First-principles data

r2SCAN+rVV10 predicts that the band of the rock of CH3 bonded to two Al (the lower in wavenumber of 2 such; one mode per cell) at the reacting site after the step O-SiMe3* + Al2Me6 → O-Al2Me5* + SiMe4 (earlier: SiMe3(NMe2) binds at O-H and loses NMe2 as HNMe2) on (101) surface of α-cristobalite SiO2 with 4.9 Q³ silanols/nm² (simulation cell of 1.6 nm²) (remark: not checked against measurements; the product may have lower forms) has an infrared intensity per cell for polarization perpendicular to the surface of 9.1 km/mol.